First-principles data

MoCrO₃ in P2/c, #13
functional: r²SCAN+U
calculated density: 6.00 g/cm^3
formation energy ΔEcp relative to the most competing phases: 33 meV per atom

Pb₂Os₅Na₃ in P3̄m1, #164
functional: r2SCAN
calculated density: 10.42 g/cm^3
formation energy ΔEcp relative to the most competing phases: 974 meV per atom
cohesive energy of the solid: 4.10 eV per atom
total DOS at the Fermi energy: 0.49 per eV per atom

CrGa₃Te₆ in P2₁/m, #11
functional: r²SCAN+rVV10
calculated density: 5.62 g/cm^3
formation energy ΔEcp relative to the most competing phases: 35 meV per atom
cohesive energy of the solid: 3.15 eV per atom

Ru₃U₂CoMg₃SbO₂₀ in Cmm2, #35
functional: r2SCAN
calculated density: 6.69 g/cm^3
cohesive energy of the solid: 5.44 eV per atom

CoCu₂Se₃ in P321, #150
functional: r²SCAN+rVV10
calculated density: 6.69 g/cm^3
formation energy ΔEcp relative to the most competing phases: 40 meV per atom
cohesive energy of the solid: 3.81 eV per atom
total DOS at the Fermi energy: 0.37 per eV per atom

RhScSrS₄ in P2₁/c, #14
functional: r2SCAN
calculated density: 4.33 g/cm^3
formation energy ΔEcp relative to the most competing phases: 75 meV per atom
cohesive energy of the solid: 4.95 eV per atom

CuCaO₂ in C2, #5
functional: r²SCAN+U
calculated density: 4.16 g/cm^3
formation energy ΔEcp relative to the most competing phases: 180 meV per atom

WNbSrTe₅ in P1̄, #2
functional: r2SCAN
calculated density: 6.53 g/cm^3
formation energy ΔEcp relative to the most competing phases: 181 meV per atom
cohesive energy of the solid: 4.02 eV per atom
total DOS at the Fermi energy: 0.27 per eV per atom

La3NiO4 in P-3m1
functional: r2SCAN
calculated density: 6.76 g/cm^3
formation energy ΔEcp relative to the most competing phases: 33 meV per atom
cohesive energy of the solid: 6.56 eV per atom
total DOS at the Fermi energy: 0.11 per eV per atom

IrP2O5 in C2/c
functional: r²SCAN+rVV10
calculated density: 5.48 g/cm^3
formation energy ΔEcp relative to the most competing phases: 281 meV per atom
cohesive energy of the solid: 5.23 eV per atom
total DOS at the Fermi energy: 0.26 per eV per atom

Zn2GaSbN4 in I-4m2
functional: r²SCAN+rVV10
calculated density: 7.58 g/cm^3
formation energy ΔEcp relative to the most competing phases: 306 meV per atom
cohesive energy of the solid: 3.46 eV per atom
total DOS at the Fermi energy: 0.05 per eV per atom

MgLiH₃ in R3̄, #148
functional: r2SCAN
calculated density: 1.19 g/cm^3
formation energy ΔEcp relative to the most competing phases: 19 meV per atom
cohesive energy of the solid: 2.39 eV per atom